crystal, symmetry, functional, remark, linear EO (Pockels) coefficient r22 [pm/V]
AlGeP, P3m1, r2SCAN, signs depend on the cell's orientation, 0.01